Simulation summary

Q: What does HSE give for a C atom (bonded to 2 H at 1.09 Å and 2 Si at 1.94 to 1.96 Å; bonded to the added H; 1.3 Å into the amorphous SiO2 from the interface at the Si face (0001) of 4H-SiC) at interstitial H (charge +1; 1.5 Å into the amorphous SiO2 from the interface at the Si face (0001) of 4H-SiC) in a stack of nitrided SiO$_{2}$ on the (0001) and (000-1) faces of 4H-SiC (remark: one small model of the interface; includes a wider rearrangement of the stack; atoms move off their sites)?
A: The net charge on C from ground-state IAO population analysis is -0.90 e.